* ordered PdGe0.5Si0.5 (space group #11), cell parameters taken from Ni2GeSi: PBEsol mean distance to the closest neighbouring atom 2.345 Å, average Pd-site bond length (10 nearest neighbors) 2.513 Å
* MnNi3 (space group P4/mmm): PBE max. atomic spin moment m_s 2.912 Bohr magnetons; vs experiment: MnNi3 (Pm-3m): ordered moment 3.18 μB (for Mn, ordered alloy, average Mn moment)
* manganese disulphide (space group #166), cell parameters taken from TaS2: rev-vdW-DF2 electronic DOS in a window of about ±0.2 eV centered on the Fermi energy 0.314 states/eV per atom, mean Fermi speed 2.014 10⁵ m/s, spin polarization P close to the Fermi level -17.71 %, max. atomic spin moment m_s 2.854 Bohr magnetons; vs experiment: unstrained MnS2 (pyrite, Pa-3): ordered moment 5 μB (for Mn)
* titanium (space group #225): LDA electronic DOS in a window of about ±0.2 eV centered on the Fermi energy 1.673 states/eV per atom, mean Fermi speed 3.580 10⁵ m/s